GaAlSb2 (R3m, rhombohedral), Mg incorporated on the Al sublattice by DFT-HSE06 -> transition level above valence band (0/-1) 0.03 eV, transition level below conduction band (0/-1) 1.02 eV
MgZnS2 (P-4m2), Eu on Zn's site by r2SCAN with HSE06 band edges -> transition level above valence band (+1/0) 1.15 eV, transition level below conduction band (+1/0) 2.66 eV
(105) Cu2HgO4 surface (I4_1/amd, tetragonal), top layer O, then HgO (out of HgO3), 2 Cu (out of 3 Cu) and HgO3, from the bulk band edges by DFT-HSE06 -> electron affinity 5.34 eV
BaTeO3 (P21/m), interstitial O, in the growth that favours it most by r2SCAN with HSE06 band edges (remark: further charges may be stable) -> formation energy with Fermi level at valence band top (charge 0) 2.22 eV, formation energy with Fermi level at valence band top (charge -1) 3.58 eV, formation energy with Fermi level at valence band top (charge -2) 6.08 eV
Cu2O (Pn-3m, cubic), H interstitial by DFT-HSE06 (remark: the host may rearrange around H_i(-1)) -> transition level above valence band (0/-1) 1.55 eV, transition level below conduction band (0/-1) 0.48 eV
hafnon (HfSiO4), complex formed by P incorporated on the Si sublattice and Ti incorporated on the Hf sublattice by DFT-HSE06 (remark: P_Si–Ti_Hf(-5) may not be converged) -> metastable transition level above valence band (-4/-5) 6.77 eV, metastable transition level below conduction band (-4/-5) 0.47 eV
(101) Ba(N3)2 surface (P2_1/m, monoclinic), top layer 2 N, then N by DFT-r2SCAN -> surface energy 0.32 J/m2
Cu2GeSe3 (Cc, monoclinic), Al incorporated on the Ge sublattice, in the growth that favours it most by r2SCAN with HSE06 band edges (remark: further charges may be stable) -> formation energy with Fermi level in mid gap 0.32 eV